{"formula": "4H-silicon carbide", "case": "(O_C + V_Si) complex, 4H polytype, charge -1, spin 1/2, on the hexagonal site of C and the quasi-cubic site of Si, about C1 symmetry, nucleus: Si with 4 C at 1.84 to 1.90 Å, 1.84 Å from the atom with the most spin", "xc": "hybrid DFT (HSE06)", "remark": "the isotropic part lacks core polarization", "isotropic hyperfine interaction with the ²⁹Si nucleus [MHz]": 30.3, "b(²⁹Si) (A∥ = a + 2b) [MHz]": -1.33}
{"formula": "diamond cubic Si", "sg": "Fd-3m", "case": "S on Si's site next to a vacancy of Si, charge -1, spin 1/2, about Cs symmetry, nucleus: Si with 4 Si at 2.36 Å, 4.09 Å from the atom with the most spin, mean of 2 alike", "xc": "DD-PBE0 on HSE06 geometries", "remark": "sensitive to the k-mesh; the isotropic part lacks core polarization", "isotropic hyperfine interaction with the ²⁹Si nucleus [MHz]": -16.7, "b(²⁹Si) (A∥ = a + 2b) [MHz]": -1.90}
{"formula": "alpha-quartz silica", "sg": "P3₂21", "case": "Cr_Si center, charge -2, spin 2, about C2 symmetry, nucleus: Si with 4 O at 1.56 to 1.65 Å, 3.11 Å from the atom with the most spin, mean of 2 alike", "xc": "DD-PBE0 on HSE06 geometries", "remark": "the isotropic part lacks core polarization", "isotropic hyperfine interaction with the ²⁹Si nucleus [MHz]": -0.52, "b(²⁹Si) (A∥ = a + 2b) [MHz]": -0.54}
{"formula": "β-silicon nitride", "sg": "P6₃/m", "case": "(V_N + Hᵢ) complex, charge -1, spin 1/2, on the N site with 3 Si at a mean 1.74 Å, about C1 symmetry, nucleus: Si with 1 H at 1.71 Å and 3 N at 1.77 to 1.81 Å, 2.93 Å from the atom with the most spin", "xc": "DD-PBE0 on HSE06 geometries", "remark": "this charge is never the stable one; the isotropic part lacks core polarization", "isotropic hyperfine interaction with the ²⁹Si nucleus [MHz]": -439, "b(²⁹Si) (A∥ = a + 2b) [MHz]": -21.2}